Calculated properties

At the r2SCAN on r2SCAN+rVV10 geometries level, a Si atom (in C10H28GeO2SbSi2; bonded to 3 C and Sb; one of 2 alike) of the adsorbed product of the step O-Ge(OEt)3* + Sb(SiMe3)3 → O-Ge(OEt)2(Sb(SiMe3)2)* + SiMe3(OEt) (earlier: Ge(OEt)4 binds at O-H and loses OEt as EtOH) on hydroxylated α-cristobalite SiO<sub>2</sub>(101) (single silanols, 4.9 OH/nm²) (surface coverage 0.61 nm⁻²) (remark: the product may have lower forms) shows a ground-state QTAIM charge of Si of 2.29 e and an initial-state Si 2p3/2 CLS range over like atoms (max − min) of 0.09 eV.
According to rev-vdW-DF2, SiF<sub>3</sub>CH<sub>3</sub>* → CH<sub>3</sub>* + SiF<sub>3</sub>* on the Si-terminated ZrSi<sub>2</sub>(021) surface (c < a < b) (remark: not checked against measurements) has a Δ<sub>r</sub>E for separately adsorbed species of -0.93 eV.
At the hybrid DFT (HSE06) level, the Sn<sub>C</sub>–O<sub>C</sub> pair in diamond (C) (ground-state structure at each charge state q) shows a formation energy relative to the unstrained crystal at -1.5% hydrostatic volume strain, defect charge 0 of 788 meV, a formation energy relative to the unstrained crystal at +1.5% hydrostatic volume strain, defect charge 0 of -770 meV, a ΔE<sub>f</sub> at -2% biaxial strain in the (001) plane, lowest-energy defect orientation, q = 0 of 1181 meV, a ΔE<sub>f</sub> at +2% biaxial strain in the (001) plane, lowest-energy defect orientation, q = 0 of -2114 meV, a strain-induced shift in formation energy for the lowest-energy defect orientation, uniaxial stress along [110], -1% strain, q = 0 of 182 meV and a strain-induced shift in formation energy for the lowest-energy defect orientation, uniaxial stress along [110], +1% strain, q = 0 of -628 meV.
According to optB88-vdW//rev-vdW-DF2, N<sub>2</sub>H<sub>4</sub>* → 2 NH<sub>2</sub>* on F-precovered Ir(211) (12.8 F/nm²) (1.09 nm² of surface per periodic cell) (remark: the same calculation in rev-vdW-DF2 missed its lab check on clean surfaces' barriers; the layer rearranges into a higher form than its reference, and a lower one may exist) has an E<sub>a</sub> from the adsorbed reactant of 1.44 eV, a reverse E<sub>a</sub> relative to isolated adsorbed products of 1.43 eV and an E<sub>TS</sub>(covered) − E<sub>TS</sub>(clean), both relative to the gas phase of -0.28 eV.
According to RPBE, a single Mo adatom on Al(111) under 1.5% of biaxial compression (remark: not checked against measurements; functionals disagree on its spin) has a lowest hopping diffusion barrier of 0.158 eV and an exchange diffusion barrier with a surface atom of 0.512 eV.
According to LAK on r2SCAN geometries, an O atom (bonded to 3 Ga; 2.86 Å from the defect) at an O vacancy (charge 0; the missing O was bonded to 3 Ga; nearest metals Ga at 1.4 Å, Ga at 1.5 Å, Ga at 2.8 Å, Ga at 3.2 Å and Ga at 3.3 Å) in amorphous Ga2O3 (remark: such values missed their lab check; a learned potential made the glass) has a ¹⁷O C_Q of 4.68 MHz.
At the hybrid DFT (HSE06) level, interstitial Cr in HfZrO4 (P21) (an ordered alloy) (remark: a lower state may be missing; this method missed its lab check on levels) shows an E<sub>ZPL</sub> (hole capture, initial charge +2) of 3.54 eV, a lattice relaxation energy for hole capture by the +2 charge state of 1.04 eV, an average phonon energy for hole capture in charge state +2 of 65 meV, a lower bound on the Huang–Rhys factor S for hole capture in charge state +2 of 15.8, a classical NMP hole-capture barrier (initial charge state +2) of 1.52 eV and a peak emission energy E<sub>em</sub> for hole capture at charge +2 (if radiative) of 2.51 eV.
According to PBE0-D3(BJ)/SMD//B3LYP-D4, silicon–oxygen bond rupture by the combined action of HF and H<sub>3</sub>PO<sub>4</sub> in water for the Si(OSiH<sub>3</sub>)(CH<sub>3</sub>)<sub>2</sub>–OSiH<sub>3</sub> cluster representing a low-k organosilicate (3 more waters included explicitly, 1 mol dm⁻³ etchant with its components already associated, proceeds associatively) (remark: this method missed its lab check; the change with temperature is unreliable) has a log₁₀(k<sub>TST</sub>/s⁻¹) per bond (80 °C, [preassociated etchant] = 1 M) of -1.9 and a log₁₀(k<sub>TST</sub>/s⁻¹) per bond (160 °C, [preassociated etchant] = 1 M) of -1.1.
According to RPBE//rev-vdW-DF2, the decomposition of surface-bound SiH<sub>2</sub>I<sub>2</sub> to surface-bound SiHI<sub>2</sub> and H on Si-terminated IrSi(011) (b < a < c) bearing an Ir precoverage of 19.1 per nm² (1.57 nm² of surface per periodic cell) (remark: not checked against measurements; it may split as it lands; the surface itself rearranges; an adsorbed state may be short-lived) has a Δ<sub>r</sub>E for separately adsorbed species of -1.77 eV.
According to HSE06 on r2SCAN geometries, Zn-substituted AlAs (F-43m, Al-site dopant fraction 6.25%, dopant concentration 1.4×10²¹ cm⁻³) (non-SOC calculation, ordered array of neutral impurities, host at its undoped r2SCAN lattice constants) (remark: not checked against measurements) has a hole–dopant coupling strength (RMS matrix element × cell volume, Δk = 0.78 Å⁻¹, 0.18 eV from the VBM) of 82 eV Å³.
At the PBE0-D3(BJ) on r2SCAN+rVV10 geometries level, the reaction La-O + HF → La-F + H-O of one molecule with one La-O bond in La<sub>2</sub>Hf<sub>2</sub>O<sub>7</sub> glass (one site picked for a low TS, d(La–O) = 2.43 Å, CN(attacked La) = 5 O, CN(leaving O) = 1 Hf + 2 La, angles to the bond at O = 118°, 129°) (remark: the same calculation in r2SCAN+rVV10 missed its lab check on reaction energies; a learned potential made the glass; other bonds change too; the search is unsure in glasses with a metal; the molecule falls apart with no barrier; the attacked bond doesn't fully break) shows an energy of reaction from the separated gas molecule and glass, negative when energetically favored of -1.80 eV.
According to r2SCAN+rVV10, the band of the in-plane vibration of H bonded to three Rh (the higher in wavenumber of 2 such; one mode per cell) at the reacting site before the step F* + H* → HF (earlier: HF dissociates at a bond to H) on bare (111)-oriented Rh (cell covering 1.0 square nanometres) (remark: not checked against measurements) has an absolute IR intensity A per cell (E-field perpendicular to the surface) of 0.0 km/mol.
At the r2SCAN+rVV10 level, Ca-Sn codoped zincblende GaN with 16.7% and 16.7% of the cations replaced, respectively (zero pressure, one Ga<sub>32</sub>Ca<sub>8</sub>Sn<sub>8</sub>N<sub>48</sub> SQS) shows an effective coordination number of Ga of 3.9, a mean bond length of gallium atoms of 1.961 Å, an effective coordination number of Sn of 4.0, a mean bond length of tin atoms of 2.069 Å, an effective coordination number of Ca of 4.0 and a mean bond length of calcium atoms of 2.267 Å.
At the PBEsol on HSE06 geometries level, the W<sub>Hf</sub>–Ca<sub>Hf</sub> pair in monoclinic HfO<sub>2</sub> (charge +1, spin 1/2, about C1 symmetry, nucleus: O with 2 Hf at 2.09 to 2.22 Å and 1 Ca at 2.27 Å, with the most spin) (remark: this charge is never the stable one) shows an isotropic hyperfine interaction with the oxygen-17 nucleus of -19.7 MHz, an anisotropic ¹⁷O hyperfine coupling constant b (A∥ = a + 2b) of -80.1 MHz, an eQV_zz/h at the ¹⁷O nucleus of -9.14 MHz and a site spin magnetisation (Voronoi-cell integration) of 0.553 electrons.
According to r2SCAN on HSE06 geometries, the Ti<sub>Mg</sub>–B<sub>Mg</sub> pair in MgO (charge +2, spin 1/2, about C1 symmetry, nucleus: Ti with 6 O at 1.97 to 2.15 Å, part of the defect and with the most spin) has a site spin magnetisation (Voronoi-cell integration) of 0.884 electrons.
At the hybrid DFT (HSE06) level, the V<sub>Sn</sub>–Sb<sub>Sn</sub> pair in cassiterite (SnO<sub>2</sub>) (charge -2, spin 1/2, about C1 symmetry, nucleus: Sn with 6 O at 2.02 to 2.08 Å, 2.06 Å from the atom with the most spin) (remark: not fully relaxed) shows a site spin magnetisation (Voronoi-cell integration) of -0.007 electrons, a local s-channel spin population (PAW-sphere projection) of -0.006 electrons, a net p-electron spin within the atom's projector augmented-wave sphere of -0.008 electrons and a f-orbital spin population in the atom's PAW sphere of 0.003 electrons.
At the r2SCAN on HSE06 geometries level, the F<sub>O</sub>–F<sub>O</sub> pair in cubic Y<sub>2</sub>O<sub>3</sub> (charge -1, spin 1/2, about C1 symmetry, nucleus: F with 4 Y at 2.34 to 2.49 Å and 1 F at 2.49 Å, part of the defect, 2.34 Å from the atom with the most spin) (remark: in a test radical the isotropic part was over 25% off the all-electron value) shows a Fermi contact hyperfine constant for ¹⁹F of 2.67 MHz and an anisotropic ¹⁹F hyperfine constant b (A∥ = a + 2b) of 1.83 MHz.
At the hybrid DFT (HSE06) level, N on O's site with added H near the interface of amorphous Al2O3 on amorphous In3GaZn2O8 (6.9 Å into the amorphous In3GaZn2O8 from interface 1) (remark: one site in one model) shows a M<sub>tot</sub> (spin) for charge state +4 of 0.00 μB.
According to r2SCAN with half a core hole, the mean spectrum of 8 random O atoms in amorphous In-Ga-Zn oxide (In:Ga:Zn = 3:2:1) (defect-free, quenched sample 2, 1 eV broadening, energy scale calibrated to ZnO's measured peak) (remark: not checked against measurements; a learned potential made the glass) has a cross section at the 1st of 2 maxima in the O K-edge NEXAFS spectrum of 0.91 Mb and a σ<sub>peak</sub> (O K-edge, 2nd of 2 peaks) of 0.96 Mb.
According to PW6B95-D3(BJ)//ωB97X-D3(BJ), the protonolysis reaction Co(CH2CHCH2)(CO)3 + (CH3)2NNH2 → Co(CH3N(CH3)NH)(CO)3 + CH3CHCH2 in the gas phase (remark: the same calculation in ωB97M-V missed its lab check on transition metals' reaction enthalpies) has a ΔH of reaction at 298 K of 19.9 kJ/mol.
According to DFT-PBEsol, diffusion of the O interstitial or interstitialcy along the (0001) twin boundary in WC-type TaN (remark: not checked against measurements) has a defect segregation energy with respect to bulk TaN (negative = bound) of 0.12 eV.
According to optB86b-vdW on r2SCAN geometries, migration of the gallium interstitial in NbB<sub>2</sub> (#191) (remark: not checked against measurements) has an activation energy for migration in three dimensions of 3.71 eV, a solution energy at the highest saddle point, relative to bulk Ga of 11.87 eV, a relative energy of the true interstitial configuration, referenced to the most stable configuration with the atom on a host site of 3.45 eV and an interstitial migration energy E<sub>m</sub> along a path that never takes a substitutional site of 0.26 eV.
According to DFT (r2SCAN), a Ga atom (bonded to 4 O at 1.80 to 1.90 Å) in amorphous Ga-Zn oxide (Ga:Zn = 2:1) (defect-free, quenched sample 3) (remark: such values missed their lab check; a learned potential made the glass) has a ⁷¹Ga quadrupolar coupling constant C_Q of 16.1 MHz and an asymmetry parameter of the nuclear quadrupole interaction of 0.39.
According to rev-vdW-DF2//r2SCAN+rVV10, a rearranged form of bare monoclinic ZrO2(001), after replacing 0.9 O per nm² by S (simulation cell with a 1.07 nm² cross-section parallel to the surface) has an E<sub>vac</sub>(modified) − E<sub>vac</sub>(unmodified), each relative to the potential deep in the slab of 0.10 eV.